| compound | case | functional | remark | result |
|---|---|---|---|---|
| NH$_{3}$-assisted hydrolysis of the Si-O bond of Si(OH)$_{3}$-OH in aqueous solution | extra explicit waters: 3, etchant: 1 M, mechanism: associative | ωB97M-V/SMD//B3LYP-D4 | this method missed its lab check | ΔE(IM3, adduct) relative to separated reactants -16.3 kJ mol⁻¹; ΔE$_{el}$(separated reactants → TS4, Si–O scission) -2.7 kJ mol⁻¹; electronic energy of the exit-channel complex relative to the separated-reactant asymptote -47.0 kJ mol⁻¹ |
| Si-N bond scission by aqueous H$_{3}$PO$_{4}$ in Si(NH$_{2}$)$_{2}$(OH)-NHSiH$_{3}$ (a model cluster for Si3N4) | extra explicit waters: 3, etchant: 1 M, mechanism: associative | ωB97M-V/SMD//B3LYP-D4 | this method missed its lab check | ΔE(IM3, adduct) relative to separated reactants -123.6 kJ mol⁻¹; TS4 (3-fold H transfer) ΔE$_{el}$ vs. infinitely separated reactants -88.3 kJ mol⁻¹; relative electronic energy of intermediate 4 (adduct, separated reactants = 0) -149.5 kJ mol⁻¹; electronic energy of the fifth transition state (Si–N bond breaking) relative to the isolated reactants -103.9 kJ mol⁻¹ |